DFT results

* calcium platinum germanide CaPt$_{3}$Ge (P4mm): r2SCAN+rVV10 net transport spin polarization along the majority-spin direction 0.00 %, root mean square Fermi velocity 7.54 10⁵ m/s, smallest unscreened plasma frequency for any polarisation direction 4.21 eV, ρλ figure of merit 19.0 10⁻¹⁶ Ω m², ρ$_{0λ}$ along the optimal transport axis 14.9 10⁻¹⁶ Ω m², ρλ along the worst axis 21.9 10⁻¹⁶ Ω m²
* Zr-Pd compound ZrPd$_{7}$ (P4/mmm): r2SCAN net transport spin polarization along the majority-spin direction 0.00 %, smallest unscreened plasma frequency for any polarisation direction 3.32 eV, ħω_p (largest principal component) 4.27 eV, ρλ figure of merit 12.5 10⁻¹⁶ Ω m², ρ$_{0λ}$ along the optimal transport axis 11.4 10⁻¹⁶ Ω m², ρλ along the worst axis 15.1 10⁻¹⁶ Ω m²